Computed values

HSE06 on r2SCAN geometries gives an O atom (bonded to 2 In and 2 Zn; to 2 In and 1 Zn without the defect; 3.69 Å from the defect) at interstitial H (charge +1; as a hydroxyl; nearest metals In at 2.6 Å, In at 2.6 Å, In at 2.7 Å, Ga at 2.8 Å and Ga at 2.8 Å) in underdense amorphous InGaZnO4 of density 5.53 g/cm³ (remark: such values missed their lab check; a learned potential made the glass; includes a lasting rearrangement of the glass) a quadrupole coupling C_Q of ¹⁷O of -3.81 MHz.